- Nb-Pd-Ag compound NbPd2Ag in P4/mmm, no. 123: r2SCAN meta-GGA CIELAB lightness L* 79, CIE 1976 a* coordinate 2, CIE b* 5, C*ab 5
- Ba-Cu-Al compound BaCuAl in P4/nmm, no. 129: r²SCAN+rVV10 CIELAB lightness L* 78, CIE 1976 a* coordinate 6, CIE b* 5, C*ab 8
- SrPtBi in P-6m2: r²SCAN+rVV10 CIELAB lightness L* 67, CIE 1976 a* coordinate -1, CIE b* -10, C*ab 10
- La-Mg-Zn compound La2Mg3Zn2 in C2/m, no. 12: r2SCAN meta-GGA CIELAB lightness L* 85, CIE 1976 a* coordinate -2, CIE b* 3, C*ab 4
- lanthanum cobalt gallium boride LaCo2Ga2B in P4/mmm, no. 123: r2SCAN meta-GGA CIELAB lightness L* 74, CIE 1976 a* coordinate 1, CIE b* 3, C*ab 3
- V-Zn-Al compound V2ZnAl in P4/mmm, no. 123: r2SCAN meta-GGA CIELAB lightness L* 78, CIE 1976 a* coordinate 2, CIE b* -3, C*ab 3
- Au-Mn-Al compound Au2MnAl in P4/mmm, no. 123: r2SCAN meta-GGA CIELAB lightness L* 83, CIE 1976 a* coordinate 1, CIE b* -1, C*ab 1
- Pd-In compound Pd4In in C2/m, no. 12: r2SCAN meta-GGA CIELAB lightness L* 82, CIE 1976 a* coordinate 1, CIE b* 7, C*ab 7
- Ca-Ni-Ru compound CaNiRu in Imma, no. 74: r2SCAN meta-GGA CIELAB lightness L* 84, CIE 1976 a* coordinate -1, CIE b* 4, C*ab 4
- scandium hafnium germanide ScHf3Ge4 in Pm, no. 6: r2SCAN meta-GGA CIELAB lightness L* 74, CIE 1976 a* coordinate 2, CIE b* 3, C*ab 4
- scandium platinum silicide Sc3Pt4Si4 in Immm, no. 71: r2SCAN meta-GGA CIELAB lightness L* 75, CIE 1976 a* coordinate 1, CIE b* 6, C*ab 6
- Sc-Au-Zn compound ScAu2Zn3 in P6/mmm, no. 191: r2SCAN meta-GGA CIELAB lightness L* 75, CIE 1976 a* coordinate 1, CIE b* 0.00, C*ab 1
- magnesium nickel silicide MgNiSi2 in Cmcm, no. 63: r2SCAN meta-GGA CIELAB lightness L* 82, CIE 1976 a* coordinate 0.00, CIE b* 3, C*ab 3
- palladium gold boride Pd12AuB4 in Im-3, no. 204: r2SCAN meta-GGA CIELAB lightness L* 80, CIE 1976 a* coordinate -3, CIE b* 10, C*ab 10
- barium scandium arsenide BaScAs in P4/nmm, no. 129: r²SCAN+rVV10 CIELAB lightness L* 58, CIE 1976 a* coordinate -1, CIE b* 2, C*ab 2
- La-Cu-Au-Sn compound LaCuAuSn2 in P4/nmm, no. 129: r2SCAN meta-GGA CIELAB lightness L* 80, CIE 1976 a* coordinate 1, CIE b* 1, C*ab 1